DFT results

Rh6SiB3 (P21/m, monoclinic); r2SCAN; g(EF): 0.57 per eV per atom
Pd2Ni2TiZrHfAs4 (Pm, monoclinic); r2SCAN; closest Ni–As contact distance: 2.37 Å; closest Pd–As contact distance: 2.49 Å; closest Ti–As contact distance: 2.49 Å; closest Zr–As contact distance: 2.73 Å; closest Hf–As contact distance: 2.74 Å
Al4GaAg8 (Amm2, orthorhombic); r2SCAN; electron occupation of the 4d subshell per silver atom: 9.8; occupied Ag 4d band center relative to the Fermi level: -5.43 eV; electron occupation of the 4s subshell per gallium atom: 1.3; occupied Ga 4s band center relative to the Fermi level: -5.82 eV; electron occupation of the 4p subshell per gallium atom: 2.2; occupied Ga 4p band center relative to the Fermi level: -3.89 eV
YbTl3S3 (P21/m, monoclinic); r2SCAN+rVV10; E above hull: 1 meV per atom; atomization energy per atom: 3.70 eV per atom; mass density: 7.56 g/cc; formation enthalpy with spin-orbit coupling: -1.013 eV per atom